| Formula | Space group | Theory | Remark | Result |
|---|---|---|---|---|
| AlGaPd | F4̄3m | vdW-DF3-opt2 | - | atomic volume 17 Å³ per atom |
| CrMoV₂ | Fm3̄m | PET-OMAD-S (machine-learned potential) | - | atomic volume 13 Å³ per atom |
| tin ditelluride | P6₃/mmc | rVV10 | without LO-TO splitting | ω_max(Γ) 119 cm-1 |
| Ir₃Hf | Pm3̄m | LDA | - | near-Fermi-level density of states (DOS, window half-width ≈ 0.4 eV) 0.688 states/eV per atom |